Calculated properties

reaction Ru(EtCp)2* → Ru(EtCp)* + (EtCp)* on Ru(10-15) precovered with 5.9 NH per nm², 1.69 nm² cell | r2SCAN+rVV10//rev-vdW-DF2 (remark: the same calculation in rev-vdW-DF2 missed its lab check on clean surfaces' barriers; the barrier may be too high, as the path starts above the reactants' lowest state; the layer rearranges into a higher form than its reference, and a lower one may exist; the search may have missed a lower arrangement of the layer) | transition-state energy relative to the gas-phase reactant -1.09 eV | transition-state energy relative to that on the clean surface, both referenced to the gas phase 2.47 eV